First-principles data

- Si-terminated hexagonal MoSi2(10-11) with adsorbed SiClCH3: rev-vdW-DF2 d_min(Si_ads-Si_surf) 2.43 Å, minimum bond length from adsorbed-species silicon to surface molybdenum 2.51 Å, r(C–H) within the adsorbate 1.10 Å, r(C–Si) within the adsorbate 1.88 Å, r(Si–Cl) within the adsorbate 2.12 Å
- SiHCl2 adsorbed on the silicon-terminated (021) face of the C49 polymorph of TiSi2 (a axis shortest, b axis longest): rev-vdW-DF2 d_min(Si_ads-Si_surf) 2.30 Å, minimum bond length from adsorbed-species silicon to surface titanium 2.87 Å, minimum bond length from adsorbed-species hydrogen to surface titanium 1.96 Å, r(Cl–Si) within the adsorbate 2.06 Å, r(Si–H) within the adsorbate 1.56 Å